Simulation summary

| Formula | Space group | Functional | Compression modulus [GPa] |
|---|---|---|---|
| tetragonal CsRbReO₄ | I4̄, No. 82 | DFT (r2SCAN) | 15 |
| VCr7 | I4/mmm | DFT (PBEsol) | 272 |
| Pb3CdSSe3 | Cm | MACE-MPA-0 (machine-learned potential) | 42 |
| monoclinic Co₂Pt₂Ni₃ | C2/m, No. 12 | DFT (PBEsol) | 245 |